* the gas-phase reaction AuCl(PEt3) → AuCl + PEt3: PBE0-D3(BJ) Au-P distance to the leaving ligand in the reactant 2.227 Å, total Wiberg-Mayer bond order to the leaving ligand 0.64, relaxed force constant of the bond that breaks 234 N/m, Bader charge on the leaving ligand in the reactant 0.50 e, electronic dissociation energy to unrelaxed fragments 326 kJ/mol